Calculated properties

We ran r²SCAN+rVV10 on BaLuYSn2Se (Pmmn, #59) and found that its E_f is -1.3 eV atom⁻¹.